First-principles data

When Rb2LaYTe4 (space group P2/m) is calculated with r²SCAN, the volume is 39.5 Å³/atom.
When GaIn2B2As5 (space group Cm) is calculated with N12 (remark: doubtful: the gap is so narrow that the bands may be inverted), the hole mass (harmonic mean over directions) is 0.075 m_e.
We ran HSE on La6Sb3Se2S (space group C2/m) (+3% strain along [010], no Poisson relaxation) and found that its density of states within about 0.4 eV of the Fermi level is 0.365 states/eV per atom, its energy relative to the unstrained cell is 12.28 meV/atom and its uniaxial stress, positive in tension is 3.930 GPa.
When SrCa3As2 (space group Immm) is calculated with r²SCAN, the highest zone-centre vibration of the computed cell is 231.4 cm⁻¹ and the energy of mixing from Sr2As and Ca2As in the I4/mmm structure is 60.51 meV/atom.
When Hf2Cr3Pt (space group R-3m) is calculated with PET-OMat-S (machine-learned potential), the lowest optical phonon at the zone centre (negative if imaginary) is 100.0 cm⁻¹.
When K2GaH5 (space group P4/mmm) is calculated with DD-RSH-CAM, the theoretical band gap is 3.43 eV.
We ran PET-MAD-S 1.6 (machine-learned potential) on Zr6Ga2P (space group P-62m) and found that its elastic constant C44 is 51.78 GPa, its Poisson's ratio (Hill average) is 0.349, its longitudinal speed of sound in a polycrystal is 4.858 km/s, its transverse speed of sound in a polycrystal is 2.342 km/s and its elastic Debye temperature is 288.2 K.
We ran HSE on alpha-Co (space group P63/mmc) (+1% strain applied along the [1-100] axis) (remark: doubtful: the cell isn't fully relaxed; without LO-TO splitting) and found that its highest zone-center phonon frequency is 268 cm-1.
We ran DFT-LDA on SnSe (space group P3m1) (on the lattice of GeSe) and found that its theoretical band gap is 0.00 eV. In experiments on unstrained SnSe (orthorhombic distorted rocksalt), the band gap is 0.9 eV.
We ran r²SCAN on LaAgZn2 (space group R3m) and found that its density of states within about 0.2 eV of the Fermi level is 0.813 states/eV per atom, its mean Fermi velocity is 3.766 10⁵ m/s, its Drude plasma energy (mean over directions) is 4.493 eV, its Drude plasma energy (in the basal plane) is 5.164 eV, its Drude plasma energy (along c) is 2.691 eV and its resistivity times mean free path, ρλ (mean over directions) is 12.83 10⁻¹⁶ Ω m².
We ran HISS on ScCuGe (space group P-62m) and found that its theoretical band gap is 0.00 eV.
We ran mBEEF on Ta3Mo2 (space group I4/mmm) and found that its volume is 16.4 Å³/atom.
When RhNi2Al3 (space group P4/mmm) is calculated with GGA-PBEsol, the density of states within about 0.2 eV of the Fermi level is 0.388 states/eV per atom, the shear modulus (Hill average) is 89.83 GPa, the Young's modulus (Hill average) is 232.0 GPa, the elastic constant C11 is 267.8 GPa, the elastic constant C12 is 136.7 GPa and the elastic constant C13 is 153.7 GPa.
We ran PET-OMAD-S+D3(BJ) (machine-learned potential) on Ca3S2Te (space group P-3m1) (remark: without LO-TO splitting) and found that its highest zone-center phonon frequency is 297 cm-1.
We ran optB88-vdW on Al5Y (space group P4/mmm) and found that its theoretical band gap is 0.00 eV.
We ran HSE on CsKOsO4 (space group I-4) and found that its volume is 26.5 Å³/atom.
When Zn4HgTe5 (space group R3m) (cell parameters taken from Cd4HgTe5) is calculated with PBEsol0+SOC, the theoretical smallest direct gap is 1.061 eV.
When W2Ru3Pt3 (space group P-6m2) is calculated with PET-OMat-S (machine-learned potential), the volume is 14.8 Å³/atom.
When RbKAuBi (space group Ama2) is calculated with r2SCAN+D3(BJ)-ATM, the volume is 36.5 Å³/atom.
When CaGa6 (space group P4/mmm) is calculated with DFT-LDA, the density of states within about 0.2 eV of the Fermi level is 0.311 states/eV per atom.
When BaMgAg (space group I4/mmm) is calculated with r²SCAN, the volume is 31.9 Å³/atom.
We ran EAM (force field) on AgAl4 (space group R-3m) (+1% strain applied along the [11-20] axis) and found that its energy relative to the unstrained cell is 0.382 meV/atom and its uniaxial stress, positive in tension is 0.707 GPa.
When AgCu2InS4 (space group I-42m) is calculated with r²SCAN, the resistivity from phonons at 300 K (in the basal plane) is 41.47 μΩ cm, the resistivity from phonons at 300 K (along c) is 34.78 μΩ cm, the electron-phonon coupling constant λ is 0.376 and the electrons' mean free path at 300 K is 4.929 nm.
We ran GGA-PBEsol on CaYCuSi (space group F-43m) and found that its density of states within about 0.2 eV of the Fermi level is 0.428 states/eV per atom, its mean Fermi velocity is 4.288 10⁵ m/s, its shear modulus (Hill average) is 38.89 GPa, its Young's modulus (Hill average) is 97.79 GPa, its elastic constant C11 is 107.4 GPa and its elastic constant C12 is 47.03 GPa.